Simulation summary

Task: estimate the G0W0@ωB97X-D3(BJ)//ωB97X-D3(BJ) result for gaseous TeMe(SMe) (name: (methanethiolato)(methyl)tellurium) (remark: not checked against measurements).
Answer: vertical ionization energy from occupied level 2 (counted from the HOMO, degenerate levels as one) 9.0 eV, vertical ionization energy from occupied level 3 (counted from the HOMO, degenerate levels as one) 10.5 eV, vertical ionization energy from occupied level 4 (counted from the HOMO, degenerate levels as one) 11.5 eV, vertical ionization energy from occupied level 5 (counted from the HOMO, degenerate levels as one) 12.9 eV, vertical ionization energy from occupied level 6 (counted from the HOMO, degenerate levels as one) 14.7 eV and vertical ionization energy from occupied level 7 (counted from the HOMO, degenerate levels as one) 15.1 eV

Task: estimate the G0W0@ωB97X-D3(BJ)//ωB97X-D3(BJ) result for gaseous InH(OH2) (name: aquahydridoindium) (remark: not checked against measurements).
Answer: vertical ionization energy from occupied level 2 (counted from the HOMO, degenerate levels as one) 11.6 eV, vertical ionization energy from occupied level 3 (counted from the HOMO, degenerate levels as one) 13.5 eV, vertical ionization energy from occupied level 4 (counted from the HOMO, degenerate levels as one) 15.4 eV, vertical ionization energy from occupied level 5 (counted from the HOMO, degenerate levels as one) 19.5 eV, vertical ionization energy from occupied level 6 (counted from the HOMO, degenerate levels as one) 23.9 eV and vertical ionization energy from occupied level 7 (counted from the HOMO, degenerate levels as one) 32.9 eV

Task: estimate the G0W0@ωB97X-D3(BJ)//ωB97X-D3(BJ) result for gaseous InCp (name: (cyclopentadienyl)indium) (remark: not checked against measurements).
Answer: vertical ionization energy from occupied level 2 (counted from the HOMO, degenerate levels as one) 9.0 eV, vertical ionization energy from occupied level 3 (counted from the HOMO, degenerate levels as one) 12.9 eV, vertical ionization energy from occupied level 4 (counted from the HOMO, degenerate levels as one) 13.5 eV, vertical ionization energy from occupied level 5 (counted from the HOMO, degenerate levels as one) 13.8 eV, vertical ionization energy from occupied level 6 (counted from the HOMO, degenerate levels as one) 17.3 eV and vertical ionization energy from occupied level 7 (counted from the HOMO, degenerate levels as one) 17.8 eV

Q: What does G0W0@ωB97X-D3(BJ)//ωB97X-D3(BJ) give for gaseous SnMe3I (name: iodotrimethyltin) (remark: not checked against measurements)?
A: The vertical ionization energy from occupied level 2 (counted from the HOMO, degenerate levels as one) is 10.5 eV, the vertical ionization energy from occupied level 3 (counted from the HOMO, degenerate levels as one) is 10.8 eV, the vertical ionization energy from occupied level 4 (counted from the HOMO, degenerate levels as one) is 14.2 eV, the vertical ionization energy from occupied level 5 (counted from the HOMO, degenerate levels as one) is 14.5 eV, the vertical ionization energy from occupied level 6 (counted from the HOMO, degenerate levels as one) is 15.3 eV and the vertical ionization energy from occupied level 7 (counted from the HOMO, degenerate levels as one) is 20.5 eV.

Q: What does G0W0@ωB97X-D3(BJ)//ωB97X-D3(BJ) give for gaseous SbH2(OMe) (name: dihydrido(methoxo)antimony) (remark: not checked against measurements)?
A: The vertical ionization energy from occupied level 2 (counted from the HOMO, degenerate levels as one) is 10.4 eV, the vertical ionization energy from occupied level 3 (counted from the HOMO, degenerate levels as one) is 11.2 eV, the vertical ionization energy from occupied level 4 (counted from the HOMO, degenerate levels as one) is 12.4 eV, the vertical ionization energy from occupied level 5 (counted from the HOMO, degenerate levels as one) is 15.0 eV, the vertical ionization energy from occupied level 6 (counted from the HOMO, degenerate levels as one) is 15.4 eV and the vertical ionization energy from occupied level 7 (counted from the HOMO, degenerate levels as one) is 18.6 eV.

Task: estimate the G0W0@ωB97X-D3(BJ)//ωB97X-D3(BJ) result for gaseous TeI4 (name: tellurium tetraiodide) (remark: not checked against measurements).
Answer: vertical ionization energy from occupied level 2 (counted from the HOMO, degenerate levels as one) 9.1 eV, vertical ionization energy from occupied level 3 (counted from the HOMO, degenerate levels as one) 9.3 eV, vertical ionization energy from occupied level 4 (counted from the HOMO, degenerate levels as one) 10.4 eV, vertical ionization energy from occupied level 5 (counted from the HOMO, degenerate levels as one) 10.6 eV, vertical ionization energy from occupied level 6 (counted from the HOMO, degenerate levels as one) 10.8 eV and vertical ionization energy from occupied level 7 (counted from the HOMO, degenerate levels as one) 11.1 eV

Q: What does G0W0@ωB97X-D3(BJ)//ωB97X-D3(BJ) give for gaseous SnF4(C2H4) (name: (ethylene)tetrafluorotin) (remark: not checked against measurements)?
A: The vertical ionization energy from occupied level 2 (counted from the HOMO, degenerate levels as one) is 14.5 eV, the vertical ionization energy from occupied level 3 (counted from the HOMO, degenerate levels as one) is 14.8 eV, the vertical ionization energy from occupied level 4 (counted from the HOMO, degenerate levels as one) is 15.2 eV, the vertical ionization energy from occupied level 5 (counted from the HOMO, degenerate levels as one) is 16.4 eV, the vertical ionization energy from occupied level 6 (counted from the HOMO, degenerate levels as one) is 16.5 eV and the vertical ionization energy from occupied level 7 (counted from the HOMO, degenerate levels as one) is 16.6 eV.

Task: estimate the G0W0@ωB97X-D3(BJ)//ωB97X-D3(BJ) result for gaseous ZnCl2(C2H4) (name: dichloro(ethylene)zinc) (remark: not checked against measurements).
Answer: vertical ionization energy from occupied level 2 (counted from the HOMO, degenerate levels as one) 11.2 eV, vertical ionization energy from occupied level 3 (counted from the HOMO, degenerate levels as one) 11.6 eV, vertical ionization energy from occupied level 4 (counted from the HOMO, degenerate levels as one) 12.2 eV, vertical ionization energy from occupied level 5 (counted from the HOMO, degenerate levels as one) 12.3 eV, vertical ionization energy from occupied level 6 (counted from the HOMO, degenerate levels as one) 13.8 eV and vertical ionization energy from occupied level 7 (counted from the HOMO, degenerate levels as one) 14.5 eV

Task: estimate the G0W0@ωB97X-D3(BJ)//ωB97X-D3(BJ) result for gaseous AlH3(PMe3) (name: trihydrido(trimethylphosphine)aluminium) (remark: not checked against measurements).
Answer: vertical ionization energy from occupied level 2 (counted from the HOMO, degenerate levels as one) 10.0 eV, vertical ionization energy from occupied level 3 (counted from the HOMO, degenerate levels as one) 12.8 eV, vertical ionization energy from occupied level 4 (counted from the HOMO, degenerate levels as one) 13.6 eV, vertical ionization energy from occupied level 5 (counted from the HOMO, degenerate levels as one) 14.6 eV, vertical ionization energy from occupied level 6 (counted from the HOMO, degenerate levels as one) 15.0 eV and vertical ionization energy from occupied level 7 (counted from the HOMO, degenerate levels as one) 15.7 eV

Q: What does G0W0@ωB97X-D3(BJ)//ωB97X-D3(BJ) give for gaseous MgCl(NHMe) (name: chloro(methylamido)magnesium) (remark: not checked against measurements)?
A: The vertical ionization energy from occupied level 2 (counted from the HOMO, degenerate levels as one) is 11.5 eV, the vertical ionization energy from occupied level 3 (counted from the HOMO, degenerate levels as one) is 11.6 eV, the vertical ionization energy from occupied level 4 (counted from the HOMO, degenerate levels as one) is 12.7 eV, the vertical ionization energy from occupied level 5 (counted from the HOMO, degenerate levels as one) is 14.0 eV, the vertical ionization energy from occupied level 6 (counted from the HOMO, degenerate levels as one) is 14.6 eV and the vertical ionization energy from occupied level 7 (counted from the HOMO, degenerate levels as one) is 15.7 eV.

Q: What does G0W0@ωB97X-D3(BJ)//ωB97X-D3(BJ) give for gaseous InHFCl (name: chlorofluorohydridoindium) (remark: not checked against measurements)?
A: The vertical ionization energy from occupied level 2 (counted from the HOMO, degenerate levels as one) is 12.0 eV, the vertical ionization energy from occupied level 3 (counted from the HOMO, degenerate levels as one) is 12.4 eV, the vertical ionization energy from occupied level 4 (counted from the HOMO, degenerate levels as one) is 13.5 eV, the vertical ionization energy from occupied level 5 (counted from the HOMO, degenerate levels as one) is 13.7 eV, the vertical ionization energy from occupied level 6 (counted from the HOMO, degenerate levels as one) is 13.9 eV and the vertical ionization energy from occupied level 7 (counted from the HOMO, degenerate levels as one) is 15.8 eV.

Q: What does G0W0@ωB97X-D3(BJ)//ωB97X-D3(BJ) give for gaseous SnMe3(NMe2) (name: (dimethylamido)trimethyltin) (remark: not checked against measurements)?
A: The vertical ionization energy from occupied level 2 (counted from the HOMO, degenerate levels as one) is 10.3 eV, the vertical ionization energy from occupied level 3 (counted from the HOMO, degenerate levels as one) is 10.8 eV, the vertical ionization energy from occupied level 4 (counted from the HOMO, degenerate levels as one) is 12.7 eV, the vertical ionization energy from occupied level 5 (counted from the HOMO, degenerate levels as one) is 13.5 eV, the vertical ionization energy from occupied level 6 (counted from the HOMO, degenerate levels as one) is 13.9 eV and the vertical ionization energy from occupied level 7 (counted from the HOMO, degenerate levels as one) is 14.2 eV.